DFT results

MACE-MPA-0 (machine-learned potential) gives monoclinic Ca2 Ni3 Si6 Sr1 (C2/m) a heat of formation of -0.57 eV atom⁻¹. DFT-PBEsol predicts that rhombohedral Al1 Lu2 O6 Y1 (R-3) has an elastic stiffness constant C13 of 56.55 GPa, an elastic stiffness constant C33 of 208.4 GPa, an elastic stiffness constant C44 of 51.70 GPa, a Hill-averaged Poisson ratio of 0.280, an isotropic aggregate VP of 5.636 km s⁻¹ and a S-wave velocity of the polycrystalline material of 3.118 km s⁻¹. PET-OMat-S (machine-learned potential) gives tetragonal Ca1 Cu1 Ge2 Ru1 (I-4m2) a bulk modulus K of 91 GPa. PBEsol+DMFT gives trigonal C4 Cr1 Si2 W1 (P3m1) (same cell size and shape as WMoSi2C4) a largest long-lived d-shell local moment in the paramagnetic state of 1.391 Bohr magnetons, a largest instantaneous d-shell magnetic moment of 2.320 Bohr magnetons and a quasiparticle mass renormalisation of 2.361. DFT-PBEsol predicts that triclinic Be2 Cd1 S4 Te2 Zn3 (P1) has an effective mass of electrons of 0.18 m0. DFT (r2SCAN) gives tetragonal Ag1 Cu2 Sn1 (P4mm) a heat of formation of 0.15 eV atom⁻¹. DFT (r2SCAN) predicts that orthorhombic Al2 Ga2 P3 Sb1 (Amm2) (remark: doubtful) has an effective mass of electrons of 0.17 m0. hybrid DFT (HSE06) predicts that orthorhombic As1 Ca2 Na3 Sb2 Sr1 (Amm2) has a mean separation ⟨d⟩ between calcium and its 11 closest neighbors of 3.500 Å. DFT (r2SCAN) predicts that rhombohedral Al2 Mg3 O6 (R3m) has a heat of formation of -2.99 eV atom⁻¹. DFT-PBEsol gives tetragonal Al2 Mg1 Se4 (P-42m) a mean clamped-ion dielectric constant of 5.711, an isotropically averaged refractive index n(λ → ∞) of 2.390 and a refractive index difference ne − no of -0.084. DFT-PBEsol gives tetragonal tin carbide (P4_2/mnm) (uniaxial strain ∥ [001]: +1%) (remark: without LO-TO splitting) a highest phonon wavenumber at q = 0 (without LO–TO splitting) of 676 1/cm. hybrid DFT (HSE06) gives chalcopyrite lithium indium telluride (I-42d) (biaxially strained by +1.6% in the (110) plane) a calculated band gap of 2.18 eV. When unstrained LiInTe2 (tetragonal, I-42d) is measured, the band gap is 1.5 eV (direct).